Simulation summary

rev-vdW-DF2//r2SCAN+rVV10 predicts that the etch step (*Si)SiBr3 + Br2(g) → *SiBr + SiBr4(g) (Br2 breaking the last Si-Si back bond) on Si(111) with every top Si atom bearing a single H (surface unit cell of 1.15 nm²) (remark: not checked against measurements) has an adsorption energy before reaction (negative if bound) of -0.35 eV, a reaction energy (from the separated reactants to the separated products) of -2.15 eV, a reaction energy (from the separated reactants to the adsorbed products, before desorption) of -2.44 eV and a desorption energy of the gaseous product of 0.29 eV.
RPBE//r2SCAN+rVV10 gives the reaction O-H* + SiMe3(NMe2) → O-SiMe3* + HNMe2 (first ligand exchange) on α-cristobalite SiO2(101) with 2.4 OSiMe3 and 2.4 OH per nm² (1.63 nm² cell) (remark: not checked against measurements) an adsorption energy before reaction (negative if bound) of 1.40 eV, a reaction energy (from the separated reactants to the separated products) of 0.48 eV, a reaction energy (from the separated reactants to the adsorbed products, before desorption) of 0.65 eV and a desorption energy of the gaseous product of -0.17 eV.